DFT results

At the rev-vdW-DF2 level, the band of the bend of CH bonded to two C and Ir (mixed with the twist of CH2 bonded to two C; the 3rd highest in wavenumber of 8 such; one mode per cell) at the reacting site after the step O-H* + Ir(EtCp)(cod) → O-Ir(cod)* + EtCpH (cod = 1,5-cyclooctadiene) on hydroxylated (101) face of α-cristobalite SiO2 with 4.9 OH nm⁻² present as single silanols (1.6 nm² per periodic cell) (remark: not checked against measurements; the product may have lower forms) shows an I_IR per cell (E ⊥ surface) of 2.2 km/mol.
According to r2SCAN+rVV10, the band of the skeletal bend at C bonded to two C and O (mixed with the rock of CH3 bonded to C; the 3rd highest in wavenumber of 4 such; 2 modes per cell) at the reacting site after the step Si-H* + Ir(acac)3 → Si-Ir(acac)2* + Hacac on H-terminated Si(100)-(2×1) (one H per dimer atom) (1.2 nm² per periodic cell) (remark: not checked against measurements; the product may have lower forms) has an I_IR per cell (E ⊥ surface) of 0.3 km/mol.
According to DFT-PBEsol, the band of the bend of OH bonded to two Hf (the highest in wavenumber of 7 such; one mode per cell) at the reacting site before the step O-H* + O-Hf(OH)3* → (O)2Hf(OH)2* + H2O (earlier: HfCl4 binds at O-H and loses Cl as HCl, then H2O replaces the grafted group's Cl with OH, releasing HCl (three times)) on HfO2(-111) (monoclinic, hydroxylated, terminal OH 2.3/nm², bridging OH 2.3/nm²) (1.3 nm² per periodic cell) (remark: not checked against measurements) has an I_IR per cell (E ⊥ surface) of 0.3 km/mol.
At the DFT-PBEsol level, the band of the bend of NH bonded to two Si (mixed with the bend of CH bonded to two C and Ru; 2 modes per cell) at the reacting site after the step N-H* + Ru(EtCp)(dmpd) → N-Ru(EtCp)* + Hdmpd (dmpd = 2,4-dimethylpentadienyl) on NH2/NH-terminated β-Si3N4(0001) (6.0 NH2 nm⁻², 6.0 NH nm⁻²) (1.5 nm² per periodic cell) (remark: not checked against measurements; the product may have lower forms; rough, from few k-points) shows a per-cell infrared absorption intensity summed over x and y in the surface plane of 190 km/mol.
At the DFT-PBEsol level, the band of the antisymmetric C-H stretch of CH3 bonded to two Zn (the higher in wavenumber of 2 such; one mode per cell) at the reacting site after the step AlMe2* → AlMe* + Me* (earlier: AlMe3 monomer dissociates at its bond to Me) on bare amorphous InGaZnO4 (1.2 nm² cell) (remark: not checked against measurements; one small patch, and a learned potential made the glass; the product may have lower forms; rough, from few k-points) shows a per-cell infrared absorption intensity summed over x and y in the surface plane of 0.4 km/mol.
According to rev-vdW-DF2, the band of the C-C stretch of CH3 bonded to C (mixed with the rock of CH3 bonded to C; the higher in wavenumber of 2 such; one mode per cell) at the reacting site after the step AlMe2(OiPr) → AlMe(OiPr)* + Me* on pristine Ru(0001) (1.0 nm² per periodic cell) (remark: not checked against measurements; the product may have lower forms) has an I_IR per cell (E ⊥ surface) of 0.0 km/mol.
At the DFT-PBEsol level, the band of the Hf-Cl stretch of Cl bonded to Hf and La (one mode per cell) at the reacting site after the step HfCl4 → HfCl3* + Cl* on adsorbate-free hexagonal La2O3(0001) (1.2 nm² per periodic cell) (remark: not checked against measurements; other bonds also changed, which the equation doesn't show; the product may have lower forms) shows an I_IR per cell (E ⊥ surface) of 0.5 km/mol.
According to DFT-PBEsol, the band of the symmetric N-C stretch of CH3 bonded to N (4 modes per cell) at the reacting site after the step Hf(NMe2)4 → Hf(NMe2)3* + NMe2* on uncovered GaN(10-10) (1.0 nm² per periodic cell) (remark: not checked against measurements; the product may have lower forms) has an I_IR per cell (E ⊥ surface) of 47 km/mol.
According to DFT-PBEsol, the band of the umbrella of CH3 bonded to Si (3 modes per cell) at the reacting site after the step SiMe3(NMe2) → SiMe3* + NMe2* on bare InP(110) (1.5 nm² cell) (remark: not checked against measurements; the product may have lower forms) has an I_IR per cell (E ⊥ surface) of 8.0 km/mol.
According to r2SCAN+rVV10, the band of the bend of GeH bonded to three Ge (4 modes per cell) at the reacting site before the step Ge-H* + HfCl4 → Ge-HfCl3* + HCl on H-terminated Ge(100)-(2×1) (one H per dimer atom) (1.3 nm² per periodic cell) (remark: not checked against measurements) has an I_IR per cell (E ⊥ surface) of 0.6 km/mol.
According to r2SCAN+rVV10, the band of the C-H stretch of CH3 bonded to Al and Mo (the higher in wavenumber of 2 such; one mode per cell) at the reacting site after the step AlHMe2 → AlMe2* + H* on bare Mo(110) (1.1 nm² cell) (remark: not checked against measurements; the product may have lower forms) has an I_IR per cell (E ⊥ surface) of 2.1 km/mol.
According to rev-vdW-DF2, the band of the bend of OH bonded to two Zr (the 3rd highest in wavenumber of 4 such; 3 modes per cell) at the reacting site after the step O-H* + MoO2Cl2 → O-MoO2Cl* + HCl on hydroxylated (001)-oriented monoclinic ZrO2 surface with 7.5 × 10¹⁴ bridging OH/cm² (1.1 nm² per periodic cell) (remark: not checked against measurements; the product may have lower forms) has an I_IR per cell (E ⊥ surface) of 23 km/mol.
According to r2SCAN+rVV10, the band of the bend of CH bonded to two C and Co (mixed with the bend of CH bonded to two C; the highest in wavenumber of 3 such; 2 modes per cell) at the reacting site after the step aniline → NHPh* + H* (aniline dissociates at a bond to H) on pristine Co(0001) (0.8 nm² per periodic cell) (remark: not checked against measurements; the product may have lower forms) has an I_IR per cell (E ⊥ surface) of 0.3 km/mol.
At the rev-vdW-DF2 level, the band of the C-O stretch of CO bonded to Ru (the higher in wavenumber of 2 such; one mode per cell) at the reacting site after the step Ru(dmbd)(CO)3 → Ru(dmbd)(CO)2* + CO (dmbd = 2,3-dimethylbutadiene) on hydroxyl-covered (0001) face of alpha-Al2O3 with 15.3 bridged OH groups/nm² (1.4 nm² per periodic cell) (remark: not checked against measurements; the product may have lower forms) shows an I_IR per cell (E ⊥ surface) of 4.0 km/mol.